Formula, Space group, System, Method, Remark, Result
orthorhombic (Pca2_1) Hf₀.₅Zr₀.₅O₂(001) ferroelectric capacitor with O-terminated RuO₂(100) electrodes at zero bias, -, "8 cation planes thick, ordered alloy, rutile RuO2 strained to fit the film, abrupt single-domain model, polarization counted from cubic fluorite, with 1/2 O removed and 1/2 F added for each outermost cation at its top interface, polarized away from the top interface", r2SCAN+rVV10, the same calculation in HSE06 missed its lab check; sensitive to spin, electron SBH at the interface on the tail side of the polarization vector 3.17 eV; electron SBH at the interface on the head side of the polarization vector 2.00 eV; p-type SBH (polarization away from the interface) 1.41 eV; hole barrier Φh at the interface with positive bound polarization charge 2.58 eV
HCOOH* → COOH* + H* on Rh(111) precovered with 3.0 PF₃/nm², -, 1.01 nm² cell, RPBE//rev-vdW-DF2, any barrier to entering the layer is left out, ETS − E(gas-phase reactant) 0.55 eV
amorphous 2:3:1 indium-gallium-zinc oxide, -, "Zn atom (bonded to 4 O; 3.39 Å from the defect) at an O vacancy holding one H (charge -1; as H on metal; the missing O was bonded to 1 In and 2 Ga; nearest metals In at 1.8 Å, Ga at 1.8 Å, Ga at 2.4 Å, Zn at 2.8 Å and In at 2.9 Å)", DFT (r2SCAN), "not checked against measurements; a learned potential made the glass; metals trap two of the electrons, and in HSE06 such forms are almost never as stable as charge +1; without the cell's charged background, about 0.2 eV higher per unit of positive charge; with the core hole its sign may differ", "ΔEB(Zn 1s, initial state) with respect to the pristine-film Zn average -0.23 eV; Zn 1s binding energy shift in the initial-state approximation, relative to the same atom without the defect -0.21 eV"
exchange equilibrium [MoO₃(C₆H₄O₂)]^2- + C₆H₆O₂ <=> [MoO₂(C₆H₄O₂)₂]^2- + H₂O in aqueous medium, -, "ligand, in any protonation state: catecholate", ωB97M-V/C-PCM//B3LYP-D4 with no outer waters, "not checked against measurements, and ωB97M-V/SMD's mean absolute error on binding constants is 9.3 log units", log K at 25 °C 5.8
Ba-doped tetragonal (P42/nmc) Hf₀.₅Zr₀.₅O₂ with Ba on 6.25% of cation sites and compensating vacancies on 3.12% of O sites, -, "clamped to the polar phase's (111) plane at -2% biaxial strain, in its own lowest orientation, one quasi-random Hf15Zr15Ba2O62 cell", HSE06 on r2SCAN+rVV10 geometries, "not checked against measurements; the tetragonal cell is distorted, and is tetragonal only on average", "ΔE_HOMO relative to the polar Pca2_1 film, aligned at the anions 0.01 eV; conduction band minimum relative to that of the polar Pca21 film (aligned at the anions) 0.04 eV"
"hydroxylated α-Al2O3(0001), with 15.3 bridging OH per nm²", -, "C atom (in a molecule with no bond to the surface; bonded to 2 H and 2 C; one of 2 alike) of intact adsorbed 3-hexyne, coverage 0.73 per nm²", PBEsol ΔSCF on r2SCAN+rVV10 geometries, not checked against measurements, core-level C 1s binding-energy shift (relative to C bonded to 2 H and 2 C in gaseous hexyne) -1.08 eV
amorphous-phase GeSe₂, -, "reaction Se-Se + HBr → Se-Br + H-Se of one molecule with one Se-Se bond, at one 2.34 Å bond picked as typical, with the attacked Se bonded to 1 Se and 1 Ge, and the leaving Se to 1 Se and 1 Ge at an angle of 102° to the bond", transition-state theory on r2SCAN+rVV10, not checked against measurements; a learned potential made the glass; the highest of 2 saddles; the attacked bond doesn't fully break; no tunnelling or back reaction, decadic logarithm of the kinetic prefactor in s⁻¹ with the zero-point vibrational term at 900 °C 13.1
"SH/H-terminated Ge(100)-(2×1) (one of each per dimer, all SH on the same side of the dimer row)", -, "Cl atom (in Cl3Ti; bonded to Ti; accepting an H bond from S; one of 3 alike) of the adsorbed product of the step S-H* + TiCl4 → S-TiCl3* + HCl, coverage 0.78 per nm²", PBEsol ΔSCF on r2SCAN+rVV10 geometries, "not checked against measurements; the product may have lower forms; less sure, as electrons probably drifted into a level that the hole pulls down", "EB(Cl 2p3/2) − EB(Cl 2p3/2, Cl bonded to Ti in TiCl₄ gas) -1.94 eV"
(101) face of alpha-cristobalite SiO₂ with 2.4 O-bound trimethylsilyl groups and 2.4 OH groups per square nanometre, -, "Zr atom (in a molecule with no bond to the surface; bonded to 3 N and 5 C) of intact adsorbed ZrCp(NMe2)3, coverage 0.61 per nm²", r2SCAN on r2SCAN+rVV10 geometries, one of several forms of this termination, ground-state partial charge on Zr from Bader analysis 2.27 e; q_Bader(Zr) with the core hole (hole charge included) 2.14 e; Bader electron gain ΔN of the adsorbate in response to core ionization (overestimates the transferred charge) 0.05
monoclinic P21/c ZrO₂ with 12.5% cation-site Ga doping and 3.12% of O sites vacant for charge compensation, -, "clamped to the polar phase's (111) plane at 0% biaxial strain, in its own lowest orientation, one quasi-random Zr28Ga4O62 cell", r2SCAN+rVV10, the monoclinic phase is strongly distorted, effective coordination of Ga atoms 4.8; mean bond distance of Ga to its bonded neighbours 1.936 angstrom; effective coordination of Zr atoms 6.1; mean bond distance of Zr to its bonded neighbours 2.123 angstrom; effective coordination of O atoms 3.1; mean bond distance of O to its bonded neighbours 2.098 angstrom
Al(C2H5)2(dmap) adsorbed on Al/Cu-terminated θ-CuAl2(101), -, dmap: 1-dimethylamino-2-propoxide, rev-vdW-DF2, -, ΔZPE_ads 0 eV; net charge of the adsorbed species by Bader analysis -0.40 e; adsorption-induced work function change at a coverage of one adsorbate per 1.88 nm² -0.69 eV; highest harmonic wavenumber of the adsorbate 3040 cm^-1
hexagonal Co, P6₃/mmc, "decohesion at a (0001) layer of gold atoms substituting for cobalt, 4.78 Au per nm² or 1 per 4 primitive cells of the plane, neutral cell, cut between atomic planes 1.98 Å apart", DFT (PBEsol), -, maximum atomic moment m_max at a rigid cleavage opening of 2.2 Å 1.76 Bohr magnetons; largest magnetic moment on any atom after complete rigid separation 1.76 Bohr magnetons